Calculated properties

r2SCAN+D3(BJ) run on InGa2PSb2 (P3m1), on the lattice of InGa2PAs2 finished: density of electronic states g(E) within roughly 0.2 eV on either side of the Fermi level = 0.077 states/eV per atom
PET-OMAD-S (machine-learned potential) run on Cs2HfCl4Br2 (C2/m), (100) plane strained biaxially by +2% finished: V/N = 32.6 Å^3/atom
r2SCAN meta-GGA run on Ba4Hf3O10 (I4/mmm), P = 2 GPa finished: lowest q = 0 optical phonon frequency ν_opt (minus sign if imaginary) = 52.26 cm^-1, average electronic part of the relative permittivity = 4.218, orientationally averaged refractive index in the long-wavelength limit = 2.054, refractive index difference n_e − n_o = 0.010
HSE06 hybrid DFT run on TaNiAl (Imma) finished: density of electronic states g(E) within roughly 0.2 eV on either side of the Fermi level = 0.589 states/eV per atom
r2SCAN+D3(BJ) run on W2Se3Te (P-6m2) finished: lowest q = 0 optical phonon frequency ν_opt (minus sign if imaginary) = 15.19 cm^-1
DFT-LDA run on MnFeB2 (Imm2) finished: formation energy = -0.33 eV/atom
r2SCAN+SOC run on Hf6Al3C2N (C2/m) finished: V/N = 16.2 Å^3/atom
r2SCAN meta-GGA run on AgZn2Ga (R3m) (remark: without LO-TO splitting) finished: highest optical phonon frequency at Γ = 205 cm^-1
PET-OMAD-S (machine-learned potential) run on Cu2ZnSiSe2Te2 (Fmm2), +1% [001] uniaxial strain finished: lowest q = 0 optical phonon frequency ν_opt (minus sign if imaginary) = 55.61 cm^-1
DD-RSH-CAM run on MgZn3SSe3 (P3m1) finished: calculated minimum direct energy gap = 3.369 eV
HSE06 hybrid DFT run on BaMg2P2O8 (P-3) finished: V/N = 15.3 Å^3/atom
r2SCAN meta-GGA run on Ti4WIr3 (I4/mmm) finished: density of electronic states g(E) within roughly 0.2 eV on either side of the Fermi level = 0.514 states/eV per atom
DFT (PBEsol) run on vanadium diantimonide (VSb2) (I4/mcm), lattice fixed to that of FeSb2 finished: density of electronic states g(E) within roughly 0.2 eV on either side of the Fermi level = 0.828 states/eV per atom
revPBE0 run on Ga2AlNP2 (Imm2), (001) plane strained biaxially by -2% finished: calculated energy band gap = 1.70 eV
rVV10 run on bismuthinite (bismuth sulfide), (100) plane strained biaxially by +0.75% finished: E_strain = 0.707 meV/atom, average in-plane normal stress (+ tensile, − compressive) = 0.575 GPa
DFT (PBEsol) run on Na2CaSnSTe3 (Cm) finished: mean first-shell distance at the Ca site = 2.688 Å